{"formula": "Er5Si3", "sg": "P63/mcm", "xc": "r2SCAN", "states at the Fermi level [per eV per atom]": 0.47}
{"formula": "Zr5ZnAs3", "sg": "P6_3/mcm", "xc": "r2SCAN", "states at the Fermi level [per eV per atom]": 0.39}
{"formula": "Ag6PdF12", "sg": "R-3", "xc": "r2SCAN", "states at the Fermi level [per eV per atom]": 0.42}
{"formula": "Sc2ZrCo", "sg": "Pnma", "xc": "r2SCAN", "states at the Fermi level [per eV per atom]": 1.02}
{"formula": "ScTi3S6", "sg": "P-1", "xc": "r2SCAN", "states at the Fermi level [per eV per atom]": 0.19}
{"formula": "CaRh2Ge", "sg": "P6_3/mmc", "xc": "r2SCAN", "states at the Fermi level [per eV per atom]": 0.53}
{"formula": "InRh2Te3", "sg": "P-3m1", "xc": "r2SCAN", "states at the Fermi level [per eV per atom]": 0.64}
{"formula": "MnIn2Ti2S6", "sg": "C2/m", "xc": "r2SCAN", "states at the Fermi level [per eV per atom]": 0.074}
{"formula": "La2PtGa10", "sg": "I4/mmm", "xc": "r2SCAN", "states at the Fermi level [per eV per atom]": 0.21}
{"formula": "ordered ScGa4.5Al0.5", "sg": "P4/mmm", "xc": "r2SCAN", "states at the Fermi level [per eV per atom]": 0.44}
{"formula": "Sc4CoGa3", "sg": "P4/mmm", "xc": "r2SCAN", "states at the Fermi level [per eV per atom]": 0.32}
{"formula": "Cr4Mn2Ga3N3", "sg": "C2/c", "xc": "r2SCAN", "states at the Fermi level [per eV per atom]": 0.25}
{"formula": "Mg4In4Sn5", "sg": "I4/m", "xc": "r2SCAN", "states at the Fermi level [per eV per atom]": 0.42}
{"formula": "La3MgP2N6", "sg": "P-3m1", "xc": "r2SCAN", "states at the Fermi level [per eV per atom]": 0.21}
{"formula": "Ba2NiBiN", "sg": "P4/mmm", "xc": "r2SCAN+rVV10", "states at the Fermi level [per eV per atom]": 0.33}
{"formula": "Tl3Th2PuTe6", "sg": "C2/m", "xc": "r2SCAN+rVV10", "states at the Fermi level [per eV per atom]": 0.43}
{"formula": "VCrNi6", "sg": "Amm2", "xc": "r2SCAN", "states at the Fermi level [per eV per atom]": 0.86}
{"formula": "Mo3Zn2N", "sg": "P4_132", "xc": "r2SCAN", "states at the Fermi level [per eV per atom]": 0.54}
{"formula": "Hf4Ga2CN", "sg": "P-3m1", "xc": "r2SCAN", "states at the Fermi level [per eV per atom]": 0.33}
{"formula": "SrCo2Zn9", "sg": "I4_1/amd", "xc": "r2SCAN", "states at the Fermi level [per eV per atom]": 0.44}
{"formula": "Zr3SbN", "sg": "Cmcm", "xc": "r2SCAN", "states at the Fermi level [per eV per atom]": 0.40}
{"formula": "CaLa3GaSi3", "sg": "Pmm2", "xc": "r2SCAN", "states at the Fermi level [per eV per atom]": 0.47}
{"formula": "Ti4N", "sg": "Pm-3m", "xc": "r2SCAN", "states at the Fermi level [per eV per atom]": 0.64}
{"formula": "La6Co2Zn", "sg": "Immm", "xc": "r2SCAN", "states at the Fermi level [per eV per atom]": 0.86}